| Compound | Case | Theory | Remark | Energy of the solute at its most stable segregation site minus that on a substitutional site in bulk TiSi2 [eV] |
|---|---|---|---|---|
| Si-site P at the (101) twin boundary in the C54 phase of TiSi2 | 1 solute atom per 0.80 nm², axes chosen with a < b < c | DFT (PBEsol) | not checked against measurements | 0.08 |